Calculated properties

1. Ni(dmap)2 adsorbed on Ni/Si-terminated NiSi(111), dmap: 1-dimethylamino-2-propoxide: optB88-vdW//rev-vdW-DF2 (remark: the same calculation in rev-vdW-DF2 missed its lab check; some starts fell apart, so it may be short-lived) energy of adsorption (negative = exothermic) -2.79 eV, formation energy E_f with respect to solid nickel and gaseous CH₄, H₂O, NH₃ and H₂ 6.77 eV
2. bare (110)-oriented molybdenum surface, surface Mo atom (bonded to H and 10 Mo, and to F of the adsorbate; level with the adsorbate-free surface's top heavy atom) beside reacted HF (split into F (on Mo) and H (on Mo)), surface coverage 0.89 nm⁻²: r²SCAN+rVV10 (remark: other products may be lower) r(Mo-H) 2.06 Å, shortest Mo–Mo bond length 2.63 Å, max. Mo-Mo bond distance 3.18 Å, Mo(surface)-F(adsorbate) bond distance 2.14 Å
3. hydroxylated α-Al2O3(0001), with 5.1 terminal OH and 5.1 bridging OH per nm², reaction O-H* + SiMe3(NMe2) → O-SiMe3* + HNMe2 (first ligand exchange), surface supercell of 1.37 nm²: ωB97M-V//r²SCAN+rVV10 (remark: r2SCAN+rVV10 missed its lab check on barriers) surface reaction barrier from the adsorbed reactant, E_act 0.79 eV, transition-state energy relative to the separated reactants 0.12 eV, reverse activation barrier measured from the adsorbed final state 1.43 eV
4. interstitial O in amorphous In-Ga-Zn oxide (In:Ga:Zn = 3:1:2), at a site where it rests at charge 0 as a peroxide ion, with O bonded to Ga at 1.89 Å, In at 2.25 Å, and O bonded to In at 2.29 Å, In at 2.31 Å, Fermi level at the conduction band minimum, against ½O2: HSE06 (remark: a learned potential made the glass; not checked against measurements, and a related check on crystals missed; one site in one model) E^f (q = 0) 0.73 eV, E^f (q = -2) -0.74 eV
5. 2H-MoS₂ (P6₃/mmc), Ar in an interstitial position: r²SCAN+rVV10 argon Bader net charge at a total defect charge of 0 -0.01 e
6. gas-phase DEA channel NiCl₂(NH₃) + e⁻ → NiCl₂⁻ + NH₃: ωB97M-V//ωB97X-D3(BJ) (remark: not checked against measurements) 0 K thermochemical threshold energy -1.77 eV
7. Sc at the Al(111)/TiN(111) coincidence interface with Ti-terminated TiN, Al replaced by a solute atom 3.6 Å from the interface, coverage one solute per 0.90 nm², 13 and 12 surface cells matched, relative rotation 16.1°, TiN strained -1.7% and -1.7%: r2SCAN (remark: not checked against measurements; an idealized interface, with no sites tried inside the TiN) segregation energy relative to a substitutional site in bulk Al (negative = favorable segregation) 0.15 eV
8. amorphous Ga₂O₃, Ga atom (bonded to 4 O; to 5 O without the defect; 3.19 Å from the defect) at interstitial H (charge -1; as H on metal; nearest metals Ga at 1.7 Å, Ga at 1.8 Å, Ga at 2.6 Å, Ga at 3.2 Å and Ga at 3.4 Å): LAK on r²SCAN geometries (remark: such values missed their lab check; a learned potential made the glass; usually not the lowest form at this charge; the sign means little, as η is near 1) C_Q(⁷¹Ga) 18.3 MHz